Calculations on the Nb–vacancy complex (Nb_Hf–Vac_O) in monoclinic HfO2 [P21/c, monoclinic] (on the O site with 3 Hf neighbours at a mean 2.08 Å, net spin 0 μB at charge +3 and 1 μB at charge +2) with HSE (remark: the pair isn't bound at some charges) yield a mass-weighted displacement ΔQ between charge states +3 and +2 of 2.45 amu^½ Å and a maximum displacement of any atom between the q = +3 and q = +2 geometries of 0.22 Å.